GGA-PBE run on tetragonal Ba2SnPbO6 [P4/mmm, No. 123] (remark: without LO-TO splitting) finished: top zone-centre optical mode = 600 cm^-1
GW (G0W0 from PBE) run on SiC5 [P3m1] finished: calculated smallest valence-to-conduction band gap at the same k-point = 4.516 eV
GGA-PBEsol run on monoclinic CsSrGa4H4 [P2/m, No. 10] finished: density of states at the Fermi energy = 0.141 states/eV per atom
GGA-PBE run on SnGe2Se3 [Cm], +0.8% biaxial strain in the (001) plane finished: calculated electronic band gap = 0.3 eV
GGA-PBE run on orthorhombic TiNbAl4 [Amm2, No. 38] finished: average volume per atom = 16 Å^3/atom
DFT-LDA run on α-quartz GeO2 [P3221] finished: calculated smallest valence-to-conduction band gap at the same k-point = 3.770 eV [experimental value: band gap = 6.6 eV (hexagonal, quartz type)]
GGA-PBEsol run on La2Ni8ZnGa [P-6m2] finished: formation energy from the elements = -0.4 eV per atom
GGA-PBE run on Ruddlesden-Popper Sr2TiO4 [I4/mmm] (remark: doubtful) finished: effective mass of electrons = 0.63 m_0
optB88-vdW run on MoSeTe [P-3m1] (remark: without LO-TO splitting) finished: top zone-centre optical mode = 306 cm^-1
DFT-LDA run on InBiSe [P3m1] finished: N(E) within ~0.4 eV of EF = 0.549 states/eV per atom
GGA-PBEsol run on orthorhombic HfVO4 [Cmmm, No. 65] finished: N(E) within ~0.2 eV of EF = 0.583 states/eV per atom, spin polarization near the Fermi level = 99.99 %, largest single-site spin moment (m_max) = 1.017 Bohr magnetons
r²SCAN run on orthorhombic Ba2LuMn3O7 [Pmmm, No. 47] finished: magnetic moment per atom = 1.0 Bohr magnetons per atom